First-principles data

Compound & System & Functional & Remark & Initial-state gallium 1s core-electron binding energy minus its mean value in the film without defects [eV] & Initial-state Ga 1s core-level binding energy shift relative to the same atom in the defect-free structure [eV] \\
\hline
amorphous multicomponent oxide with In, Ga and Zn cations in a mole ratio of 2:3:1 & Ga atom (bonded to 5 O; to 4 O without the defect; 2.50 Å from the defect) at interstitial H (charge +1; as a hydroxyl; nearest metals Ga at 2.3 Å, Ga at 2.5 Å, Ga at 2.5 Å, Ga at 2.9 Å and Zn at 3.0 Å) & r2SCAN & not checked against measurements; a learned potential made the glass; includes a lasting rearrangement of the glass; without the cell's charged background, about 0.2 eV higher per unit of positive charge; with the core hole its sign may differ & 0.51 & 0.14 \\
amorphous indium-gallium oxide (1:1 In:Ga) & Ga atom (bonded to 4 O; to 5 O without the defect; 2.03 Å from the defect) at an O vacancy (charge +2; the missing O was bonded to 2 In and 2 Ga; nearest metals Ga at 2.0 Å, Ga at 2.1 Å, In at 2.4 Å, In at 2.5 Å and Ga at 3.2 Å) & r2SCAN & not checked against measurements; a learned potential made the glass; without the cell's charged background, about 0.2 eV higher per unit of positive charge; with the core hole its sign may differ & 0.00 & 0.11 \\
amorphous In-Ga-Zn oxide (In:Ga:Zn = 1:4:1) & Ga atom (bonded to 5 O; 3.92 Å from the defect) at an O vacancy holding one H (charge +1; as H on metal; the missing O was bonded to 2 Ga; nearest metals Ga at 1.8 Å, Ga at 2.4 Å, Zn at 2.7 Å, Ga at 2.9 Å and Zn at 3.0 Å) & r2SCAN & not checked against measurements; a learned potential made the glass; without the cell's charged background, about 0.2 eV higher per unit of positive charge; with the core hole its sign may differ & -0.09 & 0.04 \\
amorphous gallium-zinc oxide (5:1 Ga:Zn) & Ga atom (bonded to 4 O; to 5 O without the defect; 3.67 Å from the defect) at an O vacancy (charge +2; the missing O was bonded to 3 Ga and 1 Zn; nearest metals Zn at 2.3 Å, Ga at 2.4 Å, Ga at 2.5 Å, Ga at 2.6 Å and Ga at 3.2 Å) & r2SCAN & not checked against measurements; a learned potential made the glass; includes a lasting rearrangement of the glass; without the cell's charged background, about 0.2 eV higher per unit of positive charge; with the core hole its sign may differ & 0.17 & -0.10 \\
non-crystalline Ga2O3 & Ga atom (bonded to 4 O; 2.70 Å from the defect) at interstitial H (charge -1; as a hydroxyl; nearest metals Ga at 2.5 Å, Ga at 2.5 Å, Ga at 2.7 Å, Ga at 3.2 Å and Ga at 3.2 Å) & r2SCAN & not checked against measurements; a learned potential made the glass; metals trap two of the electrons; without the cell's charged background, about 0.2 eV higher per unit of positive charge; with the core hole its sign may differ & -0.40 & -0.26 \\
amorphous In-Ga oxide (In:Ga = 1:5) & Ga atom (bonded to 4 O; 2.89 Å from the defect) at an O vacancy with one H 4.1 Å away (charge +1; as H on metal; the missing O was bonded to 3 Ga; the metals nearest to the vacant site are Ga at 2.2 Å, Ga at 2.6 Å, Ga at 2.9 Å, Ga at 3.1 Å and Ga at 3.1 Å) & r2SCAN & not checked against measurements; a learned potential made the glass; without the cell's charged background, about 0.2 eV higher per unit of positive charge; with the core hole its sign may differ & 0.00 & -0.01 \\
amorphous Ga-Zn oxide (Ga:Zn = 2:1) & Ga atom (bonded to 4 O; 2.80 Å from the defect) at an O vacancy holding two H (charge 0; as two H on metals; the missing O was bonded to 2 Ga and 1 Zn; nearest metals Ga at 2.0 Å, Zn at 2.0 Å, Ga at 2.3 Å, Ga at 3.2 Å and Ga at 3.2 Å) & r2SCAN & not checked against measurements; a learned potential made the glass; with the core hole its sign may differ & 0.03 & 0.10 \\
amorphous multicomponent oxide with In, Ga and Zn cations in a mole ratio of 1:2:1 & Ga atom (with a share of the trapped electrons; neighbours O at 1.89, 1.97 and 2.02 Å; H at 2.05 Å; nearest metal Ga at 2.40 Å; 1.69 Å from the defect) at an O vacancy holding one H (charge -1; as H on metal; the missing O was bonded to 1 In and 2 Ga; nearest metals Ga at 1.7 Å, Ga at 2.1 Å, Ga at 2.5 Å, In at 3.2 Å and In at 3.4 Å) & r2SCAN & not checked against measurements; a learned potential made the glass; metals trap two of the electrons, and in HSE06 such forms are almost never as stable as charge +1; includes a lasting rearrangement of the glass; without the cell's charged background, about 0.2 eV higher per unit of positive charge; with the core hole its sign may differ & -0.04 & 0.01 \\
amorphous In-Ga oxide (In:Ga = 1:2) & Ga atom (bonded to 4 O; 2.51 Å from the defect) at interstitial H (charge +1; as a hydroxyl; nearest metals Ga at 2.4 Å, Ga at 2.5 Å, In at 2.5 Å, Ga at 2.6 Å and In at 2.8 Å) & r2SCAN & not checked against measurements; a learned potential made the glass; without the cell's charged background, about 0.2 eV higher per unit of positive charge; with the core hole its sign may differ & -0.05 & 0.15 \\
amorphous In-Ga-Zn oxide (In:Ga:Zn = 3:1:1) & Ga atom (bonded to 4 O; 3.82 Å from the defect) (the lower in shift of 2 such) at interstitial H (charge -1; as a hydroxyl; nearest metals Ga at 2.6 Å, Ga at 2.7 Å, In at 2.7 Å, In at 2.8 Å and In at 3.2 Å) & r2SCAN & not checked against measurements; a learned potential made the glass; metals trap two of the electrons, and in HSE06 such forms are almost never as stable as charge +1; without the cell's charged background, about 0.2 eV higher per unit of positive charge; with the core hole its sign may differ & 0.03 & -0.17 \\